Simulation summary

Crystal  Space group  System  Functional  Remark  Result
rhombohedral Zn₃RuCa₂  No. 166  neutral point defect Hᵢ, 24 atoms per supercell  r2SCAN meta-GGA  -  density of electronic states g(E) within roughly 0.4 eV on either side of the Fermi level 0.458 states/eV per atom
VNi2Zn  P4/mmm  neutral C interstitial, 32-atom cell  DFT-LDA  -  density of electronic states g(E) within roughly 0.4 eV on either side of the Fermi level 0.688 states/eV per atom
NbSe2  P63/mmc  Sb substituting for Nb (site 1 of 2), 1 in 12  HSE06+D3(BJ)  -  density of electronic states g(E) within roughly 0.4 eV on either side of the Fermi level 0.466 states/eV per atom
trigonal GaIn₂Mg₇  No. 156  -  DFT (PBEsol)  -  density of electronic states g(E) within roughly 0.4 eV on either side of the Fermi level 0.344 states/eV per atom
cubic PtCaRa₂O₆  No. 225  point defect N_{O}, 1 out of 24  DFT (PBEsol)  -  density of electronic states g(E) within roughly 0.4 eV on either side of the Fermi level 0.627 states/eV per atom
NbVS4  C2/m  -  r2SCAN+D3(BJ)  -  density of electronic states g(E) within roughly 0.4 eV on either side of the Fermi level 0.297 states/eV per atom; spin polarization around the Fermi energy -54.01 %; maximum site-projected spin moment 1.205 μ_B
Sc8P3S4  C2/m  Se substituting for P (site 2 of 2), 1 in 6  r2SCAN meta-GGA  -  density of electronic states g(E) within roughly 0.4 eV on either side of the Fermi level 0.422 states/eV per atom
trigonal Al₅InN₅As  No. 156  point defect Si_{In}, 1 out of 4  HSE06 hybrid DFT  -  density of electronic states g(E) within roughly 0.4 eV on either side of the Fermi level 0.070 states/eV per atom
orthorhombic Pt₃Pd₅W  No. 44  -  DFT (PBEsol)  -  density of electronic states g(E) within roughly 0.4 eV on either side of the Fermi level 0.827 states/eV per atom; mixing energy relative to WPt₈ and WPd₈ in the I4/mmm structure -25.81 meV atom⁻¹
monoclinic RhCu₂Se₄  No. 10  point defect Br_{Se} (next to 2 Cu and 2 Rh), 1 out of 16  r2SCAN+SOC  -  density of electronic states g(E) within roughly 0.4 eV on either side of the Fermi level 0.453 states/eV per atom
RhCoZnSn  F-43m  Mn substituting for Co, 12.5% Mn  DFT (PBEsol)  doubtful  density of electronic states g(E) within roughly 0.4 eV on either side of the Fermi level 0.525 states/eV per atom; spin polarization around the Fermi energy 14.89 %; total magnetic moment per cell 1.111 μ_B; maximum site-projected spin moment 2.972 μ_B
Pd2Cu13  P-1  Pt substituting for Pd, 1 in 4  BEEF-vdW  -  density of electronic states g(E) within roughly 0.4 eV on either side of the Fermi level 0.307 states/eV per atom
α-niobium subcarbide  No. 62  -  DFT (PBEsol)  -  density of electronic states g(E) within roughly 0.4 eV on either side of the Fermi level 0.477 states/eV per atom; G_VRH 123.0 GPa; Hill-averaged Young's modulus 315.2 GPa; Hill-averaged Poisson ratio 0.281; aggregate compressional wave velocity VP 7.130 km/s; transverse sound velocity vt of the polycrystalline aggregate 3.934 km/s
tetragonal AuRu₂Ti₃  No. 123  neutral point defect Ti_{Au}, 24 atoms per supercell  mTASK  -  density of electronic states g(E) within roughly 0.4 eV on either side of the Fermi level 0.646 states/eV per atom
Sc4Zr5  I4/mmm  Hf substituting for Zr (next to 4 Sc and 8 Zr), 1 in 15  r2SCAN meta-GGA  -  density of electronic states g(E) within roughly 0.4 eV on either side of the Fermi level 1.329 states/eV per atom
tetragonal ZnPd₅Ti₄  No. 123  neutral point defect V_{Ti} (site 2 of 2), 40 atoms per supercell  WC  -  density of electronic states g(E) within roughly 0.4 eV on either side of the Fermi level 1.008 states/eV per atom
rhombohedral Ni₄BaO₈  No. 166  point defect S_{Ni} (site 1 of 2), 1 out of 8  HSE06 hybrid DFT  doubtful: the run may have ended in a false, metastable or unconverged electronic or spin state  density of electronic states g(E) within roughly 0.4 eV on either side of the Fermi level 0.152 states/eV per atom; spin polarization around the Fermi energy -2.55 %; total magnetic moment per cell 5.891 μ_B
triclinic Sn₃GaPt₂Sr₂  No. 1  -  r2SCAN meta-GGA  -  density of electronic states g(E) within roughly 0.4 eV on either side of the Fermi level 0.336 states/eV per atom
RhCo3Al4  P4/mmm  Ru substituting for Rh, 1 in 4  DFT (PBEsol)  -  density of electronic states g(E) within roughly 0.4 eV on either side of the Fermi level 0.418 states/eV per atom
monoclinic Rh₂YLaGe₄  No. 12  neutral point defect Geᵢ, 32 atoms per supercell  r2SCAN+SOC  -  density of electronic states g(E) within roughly 0.4 eV on either side of the Fermi level 0.324 states/eV per atom
tetragonal AlCoTa₄  No. 124  -  HISS  -  density of electronic states g(E) within roughly 0.4 eV on either side of the Fermi level 0.536 states/eV per atom
tetragonal Pd₁₄MnW  No. 123  neutral point defect V_{Pd} (site 4 of 5), 32 atoms per supercell  r2SCAN+rVV10  -  density of electronic states g(E) within roughly 0.4 eV on either side of the Fermi level 0.920 states/eV per atom; spin polarization around the Fermi energy -1.71 %; total magnetic moment per cell 8.94 μ_B; maximum site-projected spin moment 4.202 μ_B
monoclinic Al₉CuNiPt₄  No. 8  -  r2SCAN meta-GGA  -  density of electronic states g(E) within roughly 0.4 eV on either side of the Fermi level 0.446 states/eV per atom
rock-salt ZrN  Fm-3m  Ce substituting for Zr, 1 in 16  r2SCAN+SOC  -  density of electronic states g(E) within roughly 0.4 eV on either side of the Fermi level 0.362 states/eV per atom